DFT results

Crystal & Space group & System & Method & E_vac − E_F [eV] \\
\hline
NaCaPd8Al2 & P4/nmm & (203) surface & r2SCAN meta-GGA & 4.06 \\
TaSnMg4N6 (10-1) surface & C2 & - & r2SCAN meta-GGA & 4.20 \\
Ga8Co9Sb2 (-111) surface & P-1 & - & r2SCAN meta-GGA & 4.61 \\
Ba2ZnHfSnO3 & P4/nmm & (001) surface & r2SCAN meta-GGA & 2.21 \\